We ran GGA-PBEsol on the (001) surface of PdNi5 (space group P2/m) (18.3 Å film) and found that its surface energy γ is 2.39 J/m².
We ran GGA-PBEsol on a (110) slab of vacancy-ordered double perovskite cesium hexabromoplatinate(IV) (7.5 Å thick) and found that its surface energy γ is 0.10 J/m².
When GaNi3 (111) (space group Pm-3m) (8.1 Å thick) is calculated with GGA-PBE (remark: doubtful: it includes the strain energy of another functional's geometry), the surface energy γ is 1.57 J/m².
We ran rigid-ion Morse (force field) on ilmenite-type zinc metatitanate (0001) (9.2 Å thick) and found that its surface energy γ is 0.98 J/m².
When the (11-20) surface of Cd2PI (space group R3m) (6.5 Å film) is calculated with r2SCAN meta-GGA (remark: doubtful: it includes the strain energy of another functional's geometry), the surface energy γ is 0.29 J/m².
We ran PBE+D3(BJ) on zinc blende gallium mononitride (110) (space group F-43m) (9.6 Å thick) (remark: doubtful: it includes the strain energy of another functional's geometry) and found that its surface energy γ is 2.19 J/m².
When Co3Fe (111) (space group Pm-3m) (4.0 Å thick) is calculated with vdW-DF-cx (remark: doubtful: it includes the strain energy of another functional's geometry), the surface energy γ is 2.95 J/m².
We ran GGA-PBEsol on ordered Ga0.75Al0.25As (010) (space group Cm) (10.2 Å thick) (remark: doubtful: it includes the strain energy of another functional's geometry) and found that its surface energy γ is 0.62 J/m².
When CoFe3B2 (110) (space group Fmm2) (7.2 Å thick) is calculated with CHGNet 0.3.0 (machine-learned potential), the surface energy γ is 1.47 J/m².
We ran r2SCAN meta-GGA on ZnAsS (010) (space group Pnma) (7.4 Å thick) and found that its surface energy γ is 0.46 J/m².
We ran SevenNet-l3i5 (machine-learned potential) on the (010) surface of MnP-type PdGe (space group Pnma) (5.3 Å film) and found that its surface energy γ is 0.79 J/m².
We ran r2SCAN meta-GGA on In3Ag2 (0001) (space group P-3m1) (5.8 Å thick) and found that its surface energy γ is 0.48 J/m².
We ran MACE-MPA-0+D3(BJ) (machine-learned potential) on the (11-20) surface of MgScAlO4 (space group R3m) (4.9 Å film) and found that its surface energy γ is 1.62 J/m².
When TaNO (100) (space group C2/m) (12.4 Å thick) is calculated with DFT-LDA (remark: doubtful: it includes the strain energy of another functional's geometry), the surface energy γ is 1.21 J/m².
We ran GGA-PBEsol on tungsten mononitride (10-10) (space group P6_3/mmc) (7.3 Å thick) and found that its surface energy γ is 2.35 J/m².
We ran PBEsol+D3(BJ) on AISe (100) (space group P4/nmm) (3.9 Å thick) (remark: doubtful: it includes the strain energy of another functional's geometry) and found that its surface energy γ is 0.57 J/m².